formula; symmetry; case; method; remark; harmonic mean of the directional hole effective masses [m_0]
SnSiN2O; Cc, monoclinic; -; PBE; doubtful; 2.131
Sn3S4Se2; P-3m1, trigonal; under biaxial strain of -1.5% in the (0001) plane; PBE+D3(BJ); -; 0.523